DFT results

[r2SCAN+rVV10//rev-vdW-DF2] reaction Ti(CH3)2Cp2* → Ti(CH3)2(Cp)* + (Cp)* on Si-terminated TiSi(210) (axes b < c < a) (remark: the same calculation in rev-vdW-DF2 missed its lab check; DFT didn't follow the whole path; the saddle is mainly another motion than the bond's breaking): activation barrier from the adsorbed reactant = 1.42 eV, energy of the transition state relative to the gas-phase reactant = 0.30 eV
[RPBE//rev-vdW-DF2] the reaction Ru(cymene)(chd)* → Ru(cymene)* + chd* on Ru(10-15) precovered with 0.6 cymene per nm², 1.69 nm² cell, chd: 1,3-cyclohexadiene, cymene: p-cymene (remark: an adsorbate's ring lies on the surface, and has nearly left its metal; it may split as it lands; the barrier may be far too high, as the path may not begin at the reactant's lowest pose; the layer rearranges into a higher form than its reference, and a lower one may exist; close to its periodic image, so may depend on the cell's size; the search may have missed a lower arrangement of the layer): activation barrier from the adsorbed reactant = 1.04 eV
[rev-vdW-DF2] the reaction CH2CH* → CH2C* + H* on Si-terminated HfSi(210) (axes b < c < a) (remark: this method missed its lab check): activation barrier from the adsorbed reactant = 0.84 eV
[rev-vdW-DF2] reaction Zr(CH3O)(MeCp)2(CH3)* → Zr(CH3O)(MeCp)2(CH2)* + H* on Si-terminated ZrSi2(021) (axes c < a < b) (remark: this method missed its lab check): activation barrier from the adsorbed reactant = 0.75 eV, energy of the transition state relative to the gas-phase reactant = -0.67 eV
[optB88-vdW//rev-vdW-DF2] Cp abstraction from adsorbed AlCpCl2, giving adsorbed AlCl2 and adsorbed Cp, on Al/Rh-terminated RhAl(110) (remark: the same calculation in rev-vdW-DF2 missed its lab check; an adsorbate's ring lies on the surface, and has nearly left its metal): activation barrier from the adsorbed reactant = 0.24 eV
[r2SCAN+rVV10//rev-vdW-DF2] the reaction Ru(EtCp)2* → Ru(cyclo[C(CHCH3)CHCHCHCH])(EtCp)* + H* on Al-terminated RuAl(100) precovered with 2.5 CH3 per nm², 1.61 nm² cell (remark: the same calculation in rev-vdW-DF2 missed its lab check on clean surfaces' barriers): activation barrier from the adsorbed reactant = 1.35 eV, energy of the transition state less that on the clean surface, both relative to the gas = -0.22 eV
[RPBE//rev-vdW-DF2] the reaction AlH2(hfac)* → AlH2* + hfac* on Al/Cu-terminated η2-CuAl(001) (axes b < c < a), hfac: hexafluoroacetylacetonate (remark: only an estimate, as no saddle converged): activation barrier from the adsorbed reactant = 1.19 eV, energy of the transition state relative to the gas-phase reactant = -0.45 eV
[r2SCAN+rVV10//rev-vdW-DF2] reaction Ti(N(CH3)2)3(Cp)* → Ti(cyclo[CCHCHCHCH])(N(CH3)2)3* + H* on Si-terminated C54-TiSi2(111) precovered with 13.2 H per nm², A = 1.82 nm² (remark: the same calculation in rev-vdW-DF2 missed its lab check on clean surfaces' barriers; the surface itself rearranges; the layer rearranges into a lower form than its reference; the layer has a lower arrangement that the search missed; counts from the reactant's rearranged layer; the top may be too high, as its layer is in a higher form than the reactant's; the search may have missed a lower arrangement of the layer; may include a further rebuilding of the surface): activation barrier from the adsorbed reactant = 1.11 eV
[rev-vdW-DF2] oxygen loss from adsorbed MoOBr (MoOBr* → MoBr* + O*) on the Mo/Si-terminated (110) slab of tetragonal MoSi2 (remark: this method missed its lab check; the saddle has no imaginary mode on a rigid slab): activation barrier from the adsorbed reactant = 1.27 eV
[optB88-vdW//rev-vdW-DF2] splitting of surface-bound HCOOH into surface-bound HCOO and H on the molybdenum (110) surface already carrying 2.3 cyclopentadienyl ligands per square nanometer, A = 1.75 nm² (remark: the same calculation in rev-vdW-DF2 missed its lab check on clean surfaces' barriers): activation barrier from the adsorbed reactant = 0.61 eV
[rev-vdW-DF2] the reaction Ir(hfac)(CO)2* → Ir(hfac)(CO)* + CO* on Ir(111) precovered with 11.2 Al per nm², 1.61 nm² cell, hfac: hexafluoroacetylacetonate (remark: this method missed its lab check on clean surfaces' barriers; the surface itself rearranges; it may split as it lands; the search may have missed a lower arrangement of the layer): activation barrier from the adsorbed reactant = 0.90 eV
[r2SCAN+rVV10//rev-vdW-DF2] reaction AlH2(dmap)* → AlH(dmap)* + H* on Al-terminated NiAl(100), dmap: 1-dimethylamino-2-propoxide (remark: the same calculation in rev-vdW-DF2 missed its lab check): activation barrier from the adsorbed reactant = 0.63 eV, energy of the transition state relative to the gas-phase reactant = -3.04 eV